| formula | symmetry | theory | density ρ [g/cm^3] | nearest-neighbor distance averaged over all atoms [Å] | a-axis lattice constant [Å] | cell length b [Å] | lattice constant c [Å] | ∠(a, c) of the conventional cell [degrees] |
|---|---|---|---|---|---|---|---|---|
| MnMoFe2As4 | Pm | r2SCAN meta-GGA | 7.517 | 2.443 | 5.783 | 3.444 | 6.237 | 90.49 |